Simulation summary

When HCOOH adsorbed on PF₃-precovered Ru(0001) with 2.9 PF₃ per nm² (1.02 nm² cell) is calculated with RPBE//rev-vdW-DF2 (remark: the same calculation in rev-vdW-DF2 missed its lab check on clean surfaces), the adsorption energy (negative values indicate binding) is -0.20 eV and the ΔΔE_ads vs. clean surface (positive = weaker binding) is -0.02 eV.
We ran RPBE//rev-vdW-DF2 on the Ru(CO)₅ adsorbate on the Al termination of RuAl(100) with an existing CH₃CH(CH₂)CH₃ adlayer (3.1 CH₃CH(CH₂)CH₃ nm⁻²) (1.61 nm² cell) (remark: the same calculation in rev-vdW-DF2 missed its lab check on clean surfaces) and found that its adsorption energy (negative values indicate binding) is 0.92 eV and its ΔΔE_ads vs. clean surface (positive = weaker binding) is 1.32 eV.
When B₂H₆ on mono-F-terminated Si(100)-(2×1), both dimer atoms carrying one F each (coverage 0.85 per nm², intact) is calculated with HSE06-D3//r2SCAN+rVV10 (remark: not checked against measurements), the E_ads (negative for stable adsorption) is -0.24 eV.